Simulation summary

formula	space group	functional	result
Cs2Ho2PuS6	C2/m	r2SCAN+rVV10	mh* (∥ b) 1.4 m₀; hole effective mass along a 1.6 m₀; hole effective mass perpendicular to the ab plane 18 m₀
technetium(IV) bromide	P2/c	r2SCAN+rVV10	effective mass of holes at 2° to the c-axis 2.3 m₀; mh at 2° to the (100) plane normal 6.4 m₀; mh* (∥ b) 7.7 m₀
beta-tellurium(VI) oxide	-	r²SCAN	hole effective mass in the ab plane 4.0 m₀; m*h,∥c 2.7 m₀
Cs3Mo2O6F3	P63/mmc	r²SCAN	hole effective mass in the ab plane 8.8 m₀; m*h,∥c 8.7 m₀
CrVO3	P1	r2SCAN+U	effective hole mass 21° away from the [1−10] direction 4.9 m₀; effective hole mass along a direction 22° from the a axis 9.3 m₀
Am2AtBr3	P63mc	r2SCAN+rVV10	hole effective mass in the ab plane 2.5 m₀
Zr2I3Cl3	Amm2	r2SCAN+rVV10	hole effective mass along a 0.11 m₀; m*h,∥c 15 m₀; mh* (∥ b) 36 m₀
AcNpO4	C2/c	r²SCAN	effective mass of holes at 15° to the c-axis 2.2 m₀; mh at 15° to the (100) plane normal 9.2 m₀
MgScVO4	C2/m	r2SCAN+U	mh* (∥ b) 7.8 m₀; effective mass of holes at 5° to the c-axis 19 m₀
C12H32Br2CuO10	P-1	r2SCAN+rVV10	mh* (∥ b) 2.4 m₀
ZnTe2O5	Pbcn	r²SCAN	m*h,∥c 0.35 m₀; mh* (∥ b) 1.1 m₀; hole effective mass along a 1.4 m₀
BaAl2P2	P21/m	r²SCAN	effective hole mass along a direction 3° from the a axis 0.74 m₀; mh* (∥ b) 0.79 m₀; mh* (3° from c*) 9.1 m₀
Mg2MnGaN4	Pmn21	r²SCAN	hole effective mass along a 0.87 m₀; m*h,∥c 1.5 m₀; mh* (∥ b) 7.7 m₀
lutetium tungstate	C2/c	r²SCAN	m*h,∥c 3.5 m₀; mh* (∥ b) 4.9 m₀; effective mass of holes normal to the (100) plane 10 m₀
LiAg4F7	P1	r²SCAN	effective hole mass 24° away from the [1−10] direction 14 m₀; effective hole mass 7° away from the [110] direction 18 m₀
La2ZnSnS5	Cmc21	r²SCAN	m*h,∥c 0.85 m₀; hole effective mass along a 1.1 m₀; mh* (∥ b) 1.2 m₀
InTiPSe5	C2/m	r2SCAN+rVV10	effective mass of holes at 3° to the c-axis 0.39 m₀; mh at 3° to the (100) plane normal 0.90 m₀; mh* (∥ b) 2.6 m₀
Ba8V7O22	C2/m	r2SCAN+U	mh* (∥ b) 0.81 m₀
disodium carbonate	C2/m	r²SCAN	mh* (∥ b) 2.0 m₀; effective hole mass along a direction 8° from the a axis 3.0 m₀; mh* (8° from c*) 37 m₀
CsLi2Cd2Cl7	I4/mmm	r2SCAN+rVV10	hole effective mass in the ab plane 1.2 m₀; m*h,∥c 17 m₀
KSrTbBr6	P-31c	r2SCAN+rVV10	hole effective mass in the ab plane 11 m₀; m*h,∥c 1.3 m₀
Li2CrCl4	C2/c	r2SCAN+U	mh* (4° from c*) 4.5 m₀; mh* (∥ b) 13 m₀; effective hole mass along a direction 4° from the a axis 14 m₀
K2MnZr2Te6	C2/m	r2SCAN+rVV10	mh* (∥ b) 0.39 m₀; hole effective mass along a 0.62 m₀; hole effective mass perpendicular to the ab plane 10 m₀
Ag2HgSnS4	I-42m	r2SCAN+rVV10	hole effective mass in the ab plane 0.76 m₀; m*h,∥c 0.79 m₀
C13H9N2O3ReS	P-1	r2SCAN+rVV10	effective hole mass 17° away from the [011] direction 25 m₀
CsScP2Se7	C2	r2SCAN+rVV10	effective hole mass 22° away from the [10−1] direction 1.6 m₀; mh* (∥ b) 2.9 m₀; effective hole mass 6° away from the [101] direction 3.4 m₀
LaY3O6	C2	r²SCAN	effective hole mass along a direction 9° from the a axis 3.8 m₀; mh* (∥ b) 7.7 m₀; mh* (9° from c*) 8.1 m₀
Ga(SO4)F	P-1	r²SCAN	effective hole mass along a direction 10° from the a axis 2.4 m₀; effective hole mass 10° away from the [1−1−1] direction 5.7 m₀; effective hole mass at 18 degrees from the direction perpendicular to the a–c plane 35 m₀
C9H15NOS	P-1	r2SCAN+rVV10	effective hole mass 14° away from the [110] direction 2.2 m₀; mh* (15° from c*) 4.2 m₀; effective hole mass along a direction 22° from the a axis 9.0 m₀
NdCdCr2O8	I-4m2	r2SCAN+U	hole effective mass in the ab plane 22 m₀; m*h,∥c 24 m₀
CsLiCeCl6	P-31c	r2SCAN+rVV10	hole effective mass in the ab plane 15 m₀; m*h,∥c 18 m₀
C8H8N2OS	P-1	r2SCAN+rVV10	effective hole mass 4° away from the [111] direction 1.4 m₀; effective hole mass 11° away from the [11−1] direction 3.5 m₀; effective hole mass 19° away from the [1−10] direction 10 m₀